Q: What does r2SCAN give for Sc₄FeRh intermetallic (C2/c, #15)?
A: The average Bader volume of Sc is 13.9 Å³, the average Bader volume of Fe is 26.4 Å³ and the average Bader volume of Rh is 37.6 Å³.

Q: What does r2SCAN+U give for SnFeSbO₆ (P4₂nm, #102)?
A: The average Bader volume of Fe is 7.6 Å³, the average Bader volume of Sn is 9.8 Å³, the average Bader volume of Sb is 8.9 Å³ and the average Bader volume of O is 12.7 Å³.

Task: estimate the r2SCAN+rVV10 result for K4HCl2F (P2/m).
Answer: average Bader volume of K 21.5 Å³, average Bader volume of H 20.7 Å³, average Bader volume of Cl 36.2 Å³ and average Bader volume of F 20.5 Å³

Task: estimate the r2SCAN result for Y₄Mg₃Ag₁₀ intermetallic (Cmce, #64).
Answer: average Bader volume of Y 16.3 Å³, average Bader volume of Mg 7.1 Å³ and average Bader volume of Ag 26.4 Å³